{"formula": "hydrogen-terminated Si(110) surface", "case": "reaction SiHCl3(g) + H* → SiHCl2* + HCl(g) (exchange with a surface group; the two bonds swap partners) at a surface Si atom, 1.25 nm² simulation cell", "xc": "RPBE//r2SCAN+rVV10", "remark": "not checked against measurements", "adsorption energy prior to reaction, negative for binding [eV]": 0.16, "net reaction energy including product desorption, from separated reactants to separated products [eV]": 1.10, "reaction energy to the adsorbed product state, referenced to the separated reactants, before desorption [eV]": 1.14, "E_des (product) [eV]": -0.04}
{"formula": "OH-covered SiO2 (0001) surface (α-quartz model) with 9.7 silanediol-type hydroxyls per nm², counted as OH", "case": "etch step (*O)2Si(OH)2 + COF2(g) → (*O)2SiF(OH) + COF(OH)(g) (COF2 replacing OH), in-plane supercell area: 1.44 nm2", "xc": "rev-vdW-DF2//r2SCAN+rVV10", "remark": "not checked against measurements", "pre-reaction adsorption energy, negative for a bound state [eV]": -0.24, "reaction energy ΔE = E(separated products) − E(separated reactants) [eV]": -0.45, "reaction energy to the adsorbed products, referenced to the separated reactants, excluding desorption [eV]": -1.18, "reaction energy of the product desorption step [eV]": 0.73}